First-principles data

We ran DFT-r2SCAN on ordered Hf$_{0.5}$Zr$_{0.5}$Ni$_{2}$ (F$\bar{4}$3m, cubic) and found that its average volume per atom is 14 Å³/atom.